Computed values

interstitial O near the interface of amorphous Hf0.5Zr0.5O2 on amorphous SiO2, 5.8 Å into the amorphous Hf0.5Zr0.5O2 from interface 2, bonded to 2 O at charge +2, bonded to 1 Hf + 2 Zr at charge -2 / TASK (remark: one site in one model; a metastable level in HSE06; its depth differs with its charge; the same calculation in HSE06 missed its lab check) / ε(0/-1) − E_VBM, a-Hf₀.₅Zr₀.₅O₂: 1.33 eV